Calculated properties

- Ca(ClO₂)₂ (calcium chlorite) (Ccce), at 600 K: r2SCAN+rVV10 median free path (heat carriers) 7.8 nm, median speed (heat carriers) 2.8 km/s, median lifetime (heat carriers) 2.3 ps
- chalcopyrite CuAlS2 (I-42d), at 600 K: r2SCAN median free path (heat carriers) 120 nm, median speed (heat carriers) 3.1 km/s, median lifetime (heat carriers) 29 ps
- Bi₂DyO₄I (P4/mmm), at 300 K: r2SCAN median free path (heat carriers) 19 nm, median speed (heat carriers) 1.9 km/s, median lifetime (heat carriers) 11 ps
- PdLaSbO₆ (P312), at 300 K: r2SCAN median free path (heat carriers) 33 nm, median speed (heat carriers) 2.6 km/s, median lifetime (heat carriers) 13 ps
- AlSrSiH (P3m1), at 300 K: r2SCAN median free path (heat carriers) 32 nm, median speed (heat carriers) 3.0 km/s, median lifetime (heat carriers) 13 ps
- Ca₂MgFeC₄O₁₂ (P-1), at 600 K: r2SCAN+U median free path (heat carriers) 5.8 nm, median speed (heat carriers) 3.6 km/s, median lifetime (heat carriers) 1.4 ps
- B₆C (R-3m), at 600 K: r2SCAN median free path (heat carriers) 67 nm, median speed (heat carriers) 7.9 km/s, median lifetime (heat carriers) 7.9 ps
- ordered Ba₀.₈Sr₀.₂Te (R-3m), at 600 K: r2SCAN+rVV10 median free path (heat carriers) 13 nm, median speed (heat carriers) 1.6 km/s, median lifetime (heat carriers) 7.2 ps